{"formula": "clean amorphous InGaZnO4 surface", "case": "etch step CH3Cl(g) → CH3 (on 1 O) + Cl (on 2 Zn) (CH3Cl breaking its C-Cl bond), 1.16 nm² surface cell", "xc": "rev-vdW-DF2//r2SCAN+rVV10", "remark": "not checked against measurements; one patch of a glass that a learned potential made", "activation energy from the adsorbed state [eV]": 0.56, "TS energy relative to separated reactants [eV]": -0.28, "energy barrier for the back reaction [eV]": 1.74}
{"formula": "wurtzite zinc(II) oxide", "case": "Ga on the Zn site (Ga_Zn), defect charge +1, conc. 1E20 cm-3, w/o free-carrier scattering, directional avg.", "xc": "r2SCAN + T-matrix and Boltzmann transport", "remark": "this method missed its lab check on dopants that give free carriers", "lattice thermal conductivity κ_L at 300 K in the mass-only approximation for defect scattering [W m⁻¹ K⁻¹]": 48.0}
{"formula": "wurtzite GaN in which Zn replaces 2.08% of the cations and O replaces 2.08% of the anions", "case": "zero stress, one Ga47ZnN47O special quasirandom structure (SQS)", "xc": "DFT-r2SCAN", "remark": "not checked against measurements", "v_L along c at constant D [km s⁻¹]": 8.09}
{"formula": "180° ferroelectric domain wall parallel to (010) in the polar orthorhombic (Pca2_1) phase of Hf0.5Zr0.5O2", "case": "with the tetragonal pattern reversed and the polar layers in register, which is locally Pbca, cations ordered in planes that alternate along c, at -3% biaxial strain across the polar axis", "xc": "DFT-PBEsol", "remark": "not checked against measurements", "ΔP across the domain wall (oxygen crossing the cation plane) [μC cm⁻²]": 130.2}
{"formula": "SiCl2N(CH3)2/CoSi(100) with mixed Co/Si termination", "xc": "rev-vdW-DF2", "smallest bond length between N of the adsorbate and Si of the surface [Å]": 2.01, "smallest bond length between Si of the adsorbate and Co of the surface [Å]": 2.18, "nearest-neighbour distance from adsorbate Si to surface Si [Å]": 2.75, "smallest bond length between Cl of the adsorbate and Co of the surface [Å]": 2.45, "largest C-N bond length inside the adsorbate [Å]": 1.49, "r(N–Si) within the adsorbate [Å]": 1.89}
{"formula": "clean Ru(0001) surface", "case": "tricarbonyl(1,3-cyclohexadiene)ruthenium adsorbed on a full inhibitor layer of acetylacetone (enol) (bound by Hacac → C5H7O2* + ½ H2; 2.5 per nm²), 1.57 nm² supercell", "xc": "optB88-vdW//r2SCAN+rVV10", "remark": "not checked against measurements", "non-dissociative adsorption energy (negative if bound) [eV]": -0.91}
{"formula": "all-amorphous Al2O3-on-SiO2 stack", "case": "O atom (bonded to 3 Al at 1.77 to 1.88 Å; 2.3 Å from the defect's centre; 3.7 Å into the amorphous Al2O3 from the interface) at interstitial H (charge -1; 2.2 Å into the amorphous Al2O3 from the interface) in a stack", "xc": "r2SCAN ΔSCF on HSE06 geometries", "remark": "atoms' shifts narrowly missed their lab check; one small model of the interface; includes a wider rearrangement of the stack", "O 1s BE shift vs. the same atom without the defect [eV]": 0.45}
{"formula": "polar orthorhombic (Pca21) Hf0.5Zr0.5O2 with Sb on 18.8% of the cation sites and compensating vacancies on 4.69% of the O sites", "case": "stress-free, one quasi-random Hf13Zr13Sb6O61 cell, uniform polarization reversal with oxygen crossing the cation planes, through Pbcm", "xc": "DFT-PBEsol", "remark": "not checked against measurements", "transition-state energy for polarization switching, relative to the initial polar state [meV per formula unit]": 163.3, "energy of the switched state referenced to the as-built state, dopants staying on the same sites [meV per formula unit]": 54.2, "spontaneous polarization P_s (half the switched charge along c) [μC cm⁻²]": 72.6}
{"formula": "bare C54-TiSi2(001)", "case": "C atom (bonded to H, 2 C and Hf; one of 2 alike) of intact adsorbed HfCp(NMe2)3, coverage 0.64 per nm²", "xc": "PBEsol ΔSCF on r2SCAN+rVV10 geometries", "remark": "not checked against measurements; the thin slab distorts; the surface is metastable, as it has a lower form; partly dissociated, with a bond stretched by over 18%", "core-level C 1s binding-energy shift (relative to C bonded to H, 2 C and Hf in gaseous HfCp(NMe2)3, after adding the adsorbate-free surface's work function) [eV]": -1.71}
{"formula": "SiHOC(CH3)(CHC(CH3)(O))(ads) on Ni(111)", "xc": "rev-vdW-DF2", "smallest bond length between C of the adsorbate and Ni of the surface [Å]": 2.00, "smallest bond length between O of the adsorbate and Ni of the surface [Å]": 1.98, "smallest bond length between Si of the adsorbate and Ni of the surface [Å]": 2.20, "longest carbon-carbon bond length in the adsorbate [Å]": 1.51, "largest C-O bond length inside the adsorbate [Å]": 1.39, "r(O–Si) within the adsorbate [Å]": 1.70}
{"formula": "ordered Hf0.5Zr0.5O2", "sg": "Pc", "case": "F-C pair (F_O–C_O), polar orthorhombic phase, Hf and Zr in alternate (001) planes, charge -1, on the O site with 2 Hf at 2.12 to 2.24 Å and 2 Zr at 2.15 to 2.26 Å and the O site with 2 Zr at 2.03 to 2.16 Å and 1 Hf at 2.13 Å, atom: C with 2 Zr at 2.10 to 2.15 Å, 2 Hf at 2.11 to 2.15 Å, 1 F at 2.59 Å and 2 O at 2.64 to 2.66 Å, part of the defect", "xc": "PBEsol ΔSCF on r2SCAN geometries", "remark": "such values missed their lab check", "ΔE_B(C 1s) relative to C_O (q = -2) [eV]": 0.23}
{"formula": "the reaction AlH3(N(CH3)3)(g) + MoO2Br2(g) → Mo(s) + 1/2 AlBr3(g) + 1/2 AlBr(g) + HCN(g) + 2 CO(g) + 11/2 H2(g)", "xc": "rev-vdW-DF2", "remark": "this method missed its lab check, putting depositions too far uphill", "E_elec(products) − E_elec(reactants) [eV]": 5.43, "reaction free energy at 200 °C with each gas at 1 bar [eV]": -0.42, "reaction free energy at 300 °C with each gas at 1 bar [eV]": -1.42, "reaction free energy at 400 °C with each gas at 1 bar [eV]": -2.43}
{"formula": "elementary step SiCl3N(CH3)2* → N(CH3)2* + SiCl3* on NiSi(111) with mixed Ni/Si termination", "xc": "RPBE//rev-vdW-DF2", "remark": "only an estimate, as no saddle converged; further bonds break past the saddle", "transition-state energy referenced to the vapour-phase reactant [eV]": 1.53}
{"formula": "gaseous Al(CH2tBu)Cl2", "case": "name: dichloro(neopentyl)aluminium", "xc": "B2GP-PLYP-D3(BJ)//ωB97X-D3(BJ)", "vertical ionisation energy (VIE) [eV]": 10.09, "IE_ad [eV]": 9.15}
{"formula": "Al", "sg": "Fm-3m", "case": "Si-H pair (Si on Al's site and interstitial H), 108-site supercell", "xc": "DFT-r2SCAN", "Si–H interatomic distance (most energetically favourable geometry identified) [Å]": 4.36}
{"formula": "methylated amorphous SiO2 (a model of SiOCH), with 2.8 Si-CH3 and 1.4 OH per nm², carrying the product of O-H* + RuCp2 → O-Ru(C5H5)* + CpH", "case": "H2 adsorbed, 1.45 nm² supercell", "xc": "r2SCAN+rVV10", "remark": "one patch of a glass that a learned potential made; the slab may have a lower form", "shortest distance from the molecule's H to the surface's Ru [Å]": 1.73, "Δd/d_0 of the molecule's most elongated H-H bond upon adsorption [%]": 15, "net QTAIM (Bader) charge of the adsorbed species [e]": -0.02}
{"formula": "reactant-side complex along the gas-phase abstraction path from WO2Cl2 + CH3 to WO2Cl + CH3Cl", "case": "in the doublet electronic state", "xc": "ωB97M-V//ωB97X-D3(BJ)", "remark": "not checked against measurements; strong spin-orbit coupling is left out", "H_rel (298 K, separated reactants as zero) [kJ/mol]": -3.8}
{"formula": "a-InGaZnO (In:Ga:Zn = 4:2:3)", "case": "In atom (bonded to 5 O; 3.77 Å from the defect) at interstitial H (charge -1; as a hydroxyl; nearest metals In at 2.6 Å, In at 2.7 Å, In at 3.0 Å, Zn at 3.0 Å and In at 3.2 Å)", "xc": "LAK on r2SCAN geometries", "remark": "such values missed their lab check, which had only other elements; a learned potential made the glass; metals trap two of the electrons, and in HSE06 such forms are almost never as stable as charge +1", "nuclear quadrupole interaction constant C_Q(¹¹⁵In) [MHz]": 121}
{"formula": "a-InGaZnO (In:Ga:Zn = 5:1:3)", "case": "Zn atom (bonded to 4 O at 1.90 to 2.02 Å), defect-free, melt-quenched sample 3", "xc": "LAK on r2SCAN geometries", "remark": "such values missed their lab check; a learned potential made the glass", "⁶⁷Zn quadrupole coupling constant (C_Q) [MHz]": 22.8}
{"formula": "GaMe3 adsorbed on bare Ir(111)", "case": "adsorbed as the whole molecule, 0.98 per square nanometre", "xc": "r2SCAN+rVV10", "remark": "at best metastable, as a reacted form is lower in r2SCAN+rVV10", "Bader charge on the adsorbate (net, positive for electron loss) [e]": 0.16, "work function change upon adsorption [eV]": -1.08}
{"formula": "5-layer stack of WS2 in AbA BcB CbC BcB CaC stacking", "case": "site order: bottom to top, uppercase = anion", "xc": "r2SCAN+rVV10", "perpendicular separation of neighbouring atomic planes across the gap between layers 1 and 2 from the bottom [Å]": 3.126, "perpendicular separation of neighbouring atomic planes across the gap between layers 2 and 3 from the bottom [Å]": 3.125, "perpendicular separation of neighbouring atomic planes across the gap between layers 3 and 4 from the bottom [Å]": 3.126, "perpendicular separation of neighbouring atomic planes across the gap between layers 4 and 5 from the bottom [Å]": 3.126}
{"formula": "rutile stannic oxide", "case": "B on the Sn site (B_Sn), orientationally averaged, 1×10²⁰ cm⁻³ defects in the -1 charge state, B displaced on relaxation into an interstitial–vacancy-like pair, without phonon–carrier scattering", "xc": "HSE06 (partly with r2SCAN force constants) + T-matrix and Boltzmann transport", "remark": "the same calculation in r2SCAN missed its lab check on dopants that give free carriers", "lattice thermal conductivity κ_L at 300 K in the mass-only approximation for defect scattering [W m⁻¹ K⁻¹]": 40.6}
{"formula": "amorphous Si3N4 with 4.3 NH2 and 4.3 NH per nm²", "case": "reaction N-H* + Hf(NMe2)4 → N-Hf(NMe2)3* + HNMe2 (Hf(NMe2)4 = tetrakis(dimethylamido)hafnium) at a full inhibitor layer of dichlorodimethylsilane (bound by SiMe2Cl2 + H* → SiC2H6Cl* + HCl; 2.6 per nm²), 1.16 nm² cell", "xc": "HSE06-D3(BJ)//r2SCAN+rVV10", "remark": "not checked against measurements; its edge-sharing tetrahedra may be unusually reactive; one patch of a glass that a learned potential made; the slab has a lower form", "TS energy relative to separated reactants [eV]": 1.10, "activation barrier from the adsorbed state [eV]": 1.92, "ΔE_TS, inhibited minus uninhibited surface, each at its best site [eV]": 2.03, "reaction energy with the products still adsorbed, referenced to the separated reactants [eV]": 0.95, "reaction energy including product desorption, relative to the separated reactants [eV]": 0.29}
{"formula": "Zr2Si (dizirconium silicide)", "sg": "I4/mcm", "case": "interstitial Cl (Cl_i)", "xc": "DFT-r2SCAN", "relaxation volume V_rel calculated with a supercell of 192 lattice sites [Å³]": 20.4, "shortest defect–Zr distance [Å]": 2.32}
{"formula": "CoGe2Lu", "sg": "Cmcm", "case": "r2SCAN-optimized geometry with lattice parameters a < c < b", "xc": "DFT-r2SCAN", "mean Fermi velocity v_F [×10⁵ m/s]": 6.32}
{"formula": "isolated system of one neutral iodine atom and one neutral mercury atom", "case": "lowest state identified, negative values mean the mercury end is negative", "xc": "scalar-relativistic r2SCAN", "dipole moment at R = 1.5 Å [D]": -0.79, "dipole moment at R = 1.6 Å [D]": -0.60, "dipole moment at R = 1.8 Å [D]": -0.27, "dipole moment at R = 2 Å [D]": 0.13, "dipole moment at R = 2.2 Å [D]": 0.63, "dipole moment at R = 2.4 Å [D]": 1.21}
{"formula": "asymmetric 45° (-3 0 -1)/(5 -3 4) GB in C11b-MoSi2", "xc": "DFT-r2SCAN", "r_max of the interstitial voids (to the nearest nucleus) [Å]": 2.31}
{"formula": "second intermediate along the pathway by which H3PO4 breaks the Ti–O bond of Ti(OH)2F-OTi(OH)3 (a cluster representing TiO2) in water", "case": "3 further explicit waters, etchant at 1 mol/L, a path on which the metal first binds the new group; at this point: with the bond whole and a new group other than water on the metal", "xc": "B3LYP-D4/C-PCM", "Ti–O distance to the leaving group [Å]": 2.065}
{"formula": "erbium-doped wurtzite GaN (33.3% of cation sites)", "case": "no applied stress, one quasirandom Ga32Er16N48 supercell, single-domain homogeneous reversal by way of the h-BN-type structure", "xc": "DFT-r2SCAN", "remark": "the same calculation in r2SCAN+rVV10 missed its lab check; real films switch at far lower fields", "intrinsic coercive field for forward switching, from the steepest slope of the energy path [MV/cm]": 22.9, "backward intrinsic coercive field (maximum-slope estimate from the switching path) [MV/cm]": 23.3}
{"formula": "Si3Ge (P-4m2) with Ga on 4.17% of the Si sites (1.5×10²¹ cm⁻³)", "case": "ordered alloy, periodic array of neutral dopants, site beside 2 Si and 2 Ge, at the undoped r2SCAN lattice, site symmetry mm2, no spin-orbit coupling", "xc": "DFT-r2SCAN", "remark": "not checked against measurements; another form is close in energy, and other methods may prefer it", "distance of E_F below the VB edge (undoped host, equal number of holes, jellium countercharge) [eV]": 0.428}
{"formula": "Hf0.5Zr0.5O2 in the tetragonal P42/nmc structure with Lu replacing 6.25% of the cations, charge-balanced by vacancies on 1.56% of the O sites", "case": "zero stress, one Hf15Zr15Lu2O63 special quasirandom structure (SQS)", "xc": "DFT (LDA)", "remark": "the same calculation in r2SCAN+rVV10 missed its lab check", "⟨ε^S⟩, static relative permittivity": 39.0, "smallest principal value of ε_r^S (static)": 22.0, "intermediate principal value of the clamped static dielectric tensor": 45.6, "maximum principal static dielectric constant, strain-clamped": 49.4}
{"formula": "monoclinic hafnia", "case": "Ta on the Hf site (Ta_Hf), net magnetization 0 μB (q = +1), 1 μB (q = 0)", "xc": "HSE06 + one-dimensional multiphonon theory", "remark": "from an extrapolated curve; near or past the s-wave limit, so it only shows fast capture; such values missed their lab check badly, and real capture can be far faster", "direct multiphonon-emission cross section for conduction-band electron capture at 300 K, q = +1 [cm²]": 1.3e-13, "direct multiphonon-emission cross section for conduction-band electron capture at 150 K, q = +1 [cm²]": 2.4e-13, "direct multiphonon-emission cross section for conduction-band electron capture at 450 K, q = +1 [cm²]": 9.4e-14, "C_n (300 K, direct multiphonon capture, defect charge q = +1 before capture) [cm³/s]": 1.2e-06, "apparent activation energy for thermally activated electron capture, from σ_n(T) near 300 K, capture at charge +1 [eV]": -0.02}